Computed values

I-doped SnO₂ (P42/mnm, 2.08% of O sites substituted, 1.1×10²¹ cm⁻³), neutral-dopant supercell, cell held at the pristine r2SCAN lattice, mirror-only site symmetry, spin-orbit coupling omitted
functional: LAK on r²SCAN geometries
remark: the same calculation in HSE06 missed its lab check; another form is close in energy, and other methods may prefer it
computed energy gap change due to doping, between the band edges of host character: 0.174 eV

oxygen interstitial near the heterointerface of an amorphous HfO₂ film on amorphous In₂O₃, 1.1 Å into the amorphous In2O3 from interface 2, bonded to 2 In + 1 O at charge +2, bonded to 1 Hf + 3 In at charge -2
functional: hybrid DFT (HSE06)
remark: one site in one model; one charge is only metastable; the glass itself may hold the carrier; includes a wider rearrangement of the stack; the defect moves or rebonds away from this site; not converged with the cell's size; its depth differs with its charge; this method missed its lab check
Et − Ev (+2/+1), a-In₂O₃: 2.40 eV
thermodynamic transition level (+2/+1), energy below the conduction band minimum of amorphous In₂O₃: -0.36 eV
Et − Ev (+2/+1), a-HfO₂: 2.42 eV
thermodynamic transition level (+2/+1), energy below the conduction band minimum of amorphous HfO₂: 3.13 eV

beta-gallium oxide, V_Ga–Mg_Ga, 4-fold O-coordinated Ga site (mean distance 1.84 Å) and 6-fold O-coordinated Ga site (mean distance 2.00 Å), total magnetic moment 2 μB for q = -2 and 1 μB for q = -3, metastable configuration for q = -3
functional: hybrid DFT (HSE06)
remark: the pair isn't bound at some charges; the host also self-traps holes; its two charges lie on unlike sites; from an extrapolated curve; such barriers missed their lab check, and real ones can be far lower
classical hole trapping barrier from configuration-coordinate potential energy curves, defect charge -3 before capture: 0.47 eV

monoclinic hafnium oxide [P2₁/c], W_Hf–Mg_Hf, charge -1, spin 1/2, about C1 symmetry, nucleus: Hf with 7 O at 2.04 to 2.23 Å, 3.42 Å from the atom with the most spin
functional: PBEsol on HSE06 geometries
∫(ρ↑ − ρ↓) dV over the atom's Voronoi cell: 0.007 electrons

clean Si₀.₅Ge₀.₅(001) (2 × 1), gain peak (mostly the Si-H stretch of SiH2 bonded to C and Si) in the infrared difference spectrum (after less before, reacting groups only, field normal to the surface, 20 cm-1 line width) of the step SiH3CH3(g) → SiH2CH3* + H* (at the two atoms of one dimer (bare Si and bare Si)), 2.5 nm² per periodic cell
functional: r²SCAN+rVV10
remark: the product may have lower forms
harmonic frequency: 2193 cm-1

Ir(111) covered by a quarter monolayer of fcc-hollow O in a (2×2) structure, band of the Ru-O stretch of O bonded to two Ir and Ru (one mode per cell) at the reacting site after the step RuCp2 → Ru(C5H5)* + C5H5*, 1.0 nm² per periodic cell
functional: DFT (PBEsol)
remark: such values missed their lab check in r2SCAN+rVV10; the product may have lower forms
harmonic frequency: 501 cm-1

cubic gallium arsenide, Hᵢ–Zn_Ga, charge 0, C3v symmetry, local vibrational mode: the highest of 2, mainly a stretch of As-H
functional: PBEsol at r²SCAN's lattice
remark: rough, as the stretch pulls hard on its neighbours
harmonic frequency calculated in the 64-atom host supercell with one k-point: 2085 cm-1

bare Ru(0001) surface, band of the symmetric Ru-C stretch of CH3 bonded to three Ru (one mode per cell) at the reacting site after the step GaMe3 → GaMe2* + Me*, 1.0 nm² per periodic cell
functional: rev-vdW-DF2
remark: not checked against measurements; the product may have lower forms
out-of-plane IR intensity per cell: 0.2 km/mol

cleavage by OH⁻ of the Si–N bond of Si(SiH₃)₂(NH₂)–NHSiH₃, a silicon-rich silicon nitride cluster, in aqueous medium, 3 additional explicit H₂O, etchant at 1 mol L⁻¹, associative reaction path
functional: LC-ωPBE-D3(BJ)/SMD//B3LYP-D4
remark: this method missed its lab check
ΔGRC relative to isolated reactants (T = 25 °C): 29.3 kJ mol⁻¹
ΔG‡(TS1) vs. separated reactants (Si–O formation, 25 °C): 49.1 kJ mol⁻¹
Gibbs free energy of the first intermediate (adduct) relative to the separated reactants at 25 °C: 27.9 kJ mol⁻¹
Gibbs free energy change from the isolated reactants to the second transition state (hydrogen transfer) at 25 °C: 48.8 kJ mol⁻¹
free energy of intermediate 2 (an adduct) with respect to the isolated reactants at 25 °C: 21.6 kJ mol⁻¹
ΔG(TS3, Si–O formation) vs. separated reactants at 25 °C: 66.1 kJ mol⁻¹

galena (lead sulfide), point defect Be_Pb
functional: r²SCAN+rVV10
closest beryllium–sulfur distance, charge state 0: 2.04 Å
distance of the Be atom from the lattice site, charge 0: 1.24 Å

amorphous In-Ga-Zn oxide (In:Ga:Zn = 2:3:1), O atom (bonded to 1 In, 1 Ga and 1 Zn; 3.14 Å from the defect) at interstitial H (charge -1; as H on metal; nearest metals Ga at 1.5 Å, Ga at 2.4 Å, Ga at 2.8 Å, Ga at 3.1 Å and Ga at 3.3 Å)
functional: LAK on r²SCAN geometries
remark: such values missed their lab check; a learned potential made the glass; usually not the lowest form at this charge; includes a lasting rearrangement of the glass; the sign means little, as η is near 1
oxygen-17 quadrupolar coupling C_Q: -3.20 MHz

Si2CN4 [Aea2], Au on Si's site
functional: hybrid DFT (HSE06)
zero-phonon line for electron capture in charge state -1: 3.12 eV
reorganization energy for electron capture by the q = -1 defect: 0.74 eV
mean phonon energy ħω for electron capture at q = -1: 96 meV
classical electron capture barrier ΔEb (initial charge -1): 1.90 eV
photoluminescence peak energy for radiative recombination of a conduction-band electron with the defect in charge state -1: 2.38 eV
emission bandwidth at room temperature for electron capture by a center of charge -1: 0.64 eV

gas-phase abstraction from Al(C₂H₅)₃ by atomic bromine to form Al(C₂H₄)(C₂H₅)₂ and HBr
functional: CCSD(T)//ωB97X-D3(BJ)
heat of reaction ΔH at 298 K: -3.2 kJ mol⁻¹

amorphous InGaO_x (In/Ga = 1/5), O atom (neighbours Ga at 1.87 Å (which has 4 O), Ga at 2.06 Å (5 O), In at 2.12 Å (6 O)), undefected host, quenched structure no. 4, broadening width 1 eV, energies corrected to reproduce the experimental peak in ZnO
functional: r²SCAN with a full core hole
remark: such values missed their lab check; a learned potential made the glass
oxygen K-edge XAS onset (0.25 Mb cross-section threshold): 531.85 eV
O K-edge XAS intensity-weighted average energy (IWAE, 528–548 eV): 538.54 eV
oxygen K-edge absorption peak energy (1st of 3 peaks): 533.8 eV
O K-edge absorption peak energy (2nd of 3 peaks): 537.9 eV
O K-edge XANES peak position (peak 3 of 3): 540.4 eV

an extra Ni atom in amorphous ZrO2, charge 0, mean over cells
functional: DD-PBE0 on r²SCAN geometries
remark: not checked against measurements; a learned potential made the glass; an electronic state is unsure
effective migration barrier over 10 Å, measured from the lowest site: 1.90 eV

a-In-Ga-Zn-O (In:Ga:Zn = 4:1:1) containing an F_i defect, mean across sites
functional: HISS + transition-state theory with r²SCAN prefactors
remark: a learned potential made the glass; not checked against measurements; a lower hop is often missed; one hop doesn't show how mobile it is
decimal logarithm of the per-second rate for F hopping to another site over the lowest barrier, charge -1, at 100 °C: -1.1
decimal logarithm of the per-second rate for F hopping to another site over the lowest barrier, charge -1, at 250 °C: 3.0
decimal logarithm of the per-second rate for F hopping to another site over the lowest barrier, charge -1, at 400 °C: 5.2

substitutional Zr on a top-layer site of the ferromagnetic Ni(100) surface
functional: rev-vdW-DF2
vertical position of Zr above the clean surface's outermost atoms: 0.41 Å
off-site relaxation distance of zirconium: 0.41 Å
shortest Zr–Ni distance: 2.53 Å
Bader charge on Zr: 1.37 e
change in the slab's total magnetization: -3.6 Bohr magnetons
maximum host-atom displacement: 0.04 Å

pristine p(2×2)-reconstructed Ge(100) with buckled dimers, N atom (in C9H17N2Zr; bonded to 2 C and Zr, and to Ge of the surface) of the adsorbed product of the step ZrCp(NMe2)3 → Zr(C5H5)(NMe2)2* + NMe2*, coverage = 0.78/nm2
functional: PBEsol ΔSCF on r²SCAN+rVV10 geometries
remark: not checked against measurements; the product may have lower forms
nitrogen 1s core-level binding-energy shift relative to gas-phase CpZr(NMe2)3 N bonded to 2 C and Zr, averaged over 3 atoms: 0.84 eV

the aqueous oxidation of the Ge-Ge bond of Ge(OH)2F-GeH3 (a cluster model of germanium) by peracetic acid, 3 further explicit waters, etchant at 1 mol/L, multistep oxidation
functional: r²SCAN-D4/SMD//B3LYP-D4
remark: this method missed its lab check; the change with temperature is unreliable; ωB97M-V's barriers for Ge and SiGe are far above those from measured etch rates
common logarithm of the transition-state theory (TST) rate per bond per second in 1 molar etchant at 80 °C: 3.7

Ga_Si near the interface of the Si₃N₄-capped polar faces of GaN, 5.6 Å into amorphous Si₃N₄ from interface 1 (Ga face, (0001), of GaN), site bonded to 4 N
functional: HISS
remark: one site in one model; includes a wider rearrangement of the stack; involves a charge at which the stack's own anions bond to each other; its depth differs with its charge; the same calculation in HSE06 missed its lab check
trap energy ET − EV for the +1/-1 transition, with respect to the GaN valence band: 1.98 eV

TiO₂(001) (anatase, hydroxylated, terminal OH at 4.7 nm⁻²), surface Ti atom (bonded to 4 O, and to O of the adsorbate; 1.5 Å below the adsorbate-free surface's top heavy atom) beside reacted acetone (turned into C3H7O2 (with OH from the slab, on Ti)), coverage = 0.78/nm2
functional: r²SCAN ΔSCF on r²SCAN+rVV10 geometries
remark: the real surface's full reconstruction is left out; its calibration, in a metal, may not carry over; other products may be lower; less sure for a transition metal in a compound
Ti 2p3/2 binding energy (referenced to the vacuum level of the adsorbate-free surface, calibrated to one measured line): 463.12 eV

CH2CO adsorbed on Rh(100)
functional: optB88-vdW//rev-vdW-DF2
remark: the same calculation in rev-vdW-DF2 missed its lab check
binding energy to the surface (negative if bound): -2.20 eV
ΔE_form with CH₄, H₂O and H₂ gases as the energy reference: 1.58 eV

gas-phase oxidative addition of Cl₂ to Ni(CO)₃ to form NiCl₂(CO)₃
functional: r²SCAN-D4//ωB97X-D3(BJ)
remark: the same calculation in ωB97M-V missed its lab check on transition metals' reaction enthalpies
heat of reaction ΔH at 298 K: -112.4 kJ mol⁻¹

orthorhombic (Pca2_1) Hf₀.₅Zr₀.₅O₂(001) ferroelectric capacitor with Ti-terminated TiN(111) electrodes at zero bias, 8 cation planes thick, ordered alloy, rock-salt TiN strained to fit the film, abrupt single-domain model, polarization counted from cubic fluorite, polarized from bottom to top, with one added H atom between cation planes 2 and 3 from the bottom, one per 79 Å², neutral cell
functional: PBEsol on r²SCAN+rVV10 geometries
remark: not checked against measurements; the defect may be spread over several sites; the film became distorted at an interface
uncorrected E_form of the added H (reference H₂, 0 K): 0.67 eV

amorphous In-Ga oxide (In:Ga = 2:1), O atom (bonded to 3 In; 3.21 Å from the defect) at interstitial H (charge +1; as a hydroxyl; nearest metals In at 2.5 Å, In at 2.6 Å, Ga at 2.6 Å, In at 3.0 Å and In at 3.3 Å)
functional: DFT (r2SCAN)
remark: such values missed their lab check; a learned potential made the glass
oxygen-17 quadrupolar coupling C_Q: 5.33 MHz
EFG tensor asymmetry: 0.29

pristine Pt(111), surface Pt atom (bonded to H and 9 Pt; level with the adsorbate-free surface's top heavy atom; one of 3 alike) beside reacted SiHCl3 (split into Cl3Si (on Pt) and H (on Pt)), coverage = 0.94/nm2
functional: RPBE ΔSCF on r²SCAN+rVV10 geometries
remark: its lab check passed, but had no case like this; other products may be lower
Pt 4f7/2 core-level binding energy relative to EF (calibrated against one experimental peak): 70.81 eV
Pt 4f7/2 core-level shift with respect to the substrate line: -0.25 eV

amorphous 1:4:1 indium-gallium-zinc oxide, Ga atom (bonded to 4 O; 2.76 Å from the defect) at an O vacancy (charge +2; the missing O was bonded to 2 Ga and 1 Zn; nearest metals Ga at 2.1 Å, Ga at 2.4 Å, Ga at 2.8 Å, Ga at 3.0 Å and Zn at 3.2 Å)
functional: DFT (r2SCAN)
remark: not checked against measurements; a learned potential made the glass; without the cell's charged background, about 0.2 eV higher per unit of positive charge; with the core hole its sign may differ
ΔEB(Ga 1s, initial state) with respect to the pristine-film Ga average: 0.28 eV
Ga 1s binding energy shift in the initial-state approximation, relative to the same atom without the defect: 0.23 eV

interstitial W in amorphous LaAlO₃, q = +6, EF = Eg/2 above the VBM, average of the lowest-energy sites of all cells
functional: DD-PBE0 on r²SCAN geometries
remark: not checked against measurements; a learned potential made the glass
insertion energy relative to an isolated W atom: -6.64 eV

reaction Mo(cyclo[CCHCHCHCH])(Cp)* → Mo(Cp)* + cyclo[CCHCHCHCH]* on Mo/Si-terminated tetragonal MoSi2(110)
functional: rev-vdW-DF2
remark: this method missed its lab check; an adsorbate's ring lies on the surface, and has nearly left its metal; the saddle has no imaginary mode on a rigid slab
activation energy from the adsorbed reactant: 0.82 eV

interstitial Ga in amorphous La₂Si₂O₇, charge q = +3, average of all cells
functional: PBEsol on r²SCAN geometries
remark: not checked against measurements; a learned potential made the glass; a lower path may be missing
effective migration barrier over 10 Å, measured from the lowest site: 3.07 eV

MgO (magnesium oxide) [Fm3̄m], point defect C_O, μ_tot(q = +5) = 1 μB, μ_tot(q = +4) = 0 μB
functional: DD-r²SCAN
remark: it has rearranged away from the named sites; one charge is never the lowest (negative U); an unsure charge correction
generalized coordinate change ΔQ, charge states +5/+4: 1.40 amu^½ Å
largest atomic displacement between the +5 and +4 charge states: 0.14 Å

Si solute at the bcc W Σ5 (001) twist grain boundary, solute on the W site 1.1 Å away from the interface plane, boundary area of 1.00 nm² per solute atom
functional: DFT (r2SCAN)
remark: this method missed its lab check
solute segregation energy, referenced to a substitutional site in bulk W (negative values favour segregation): -1.16 eV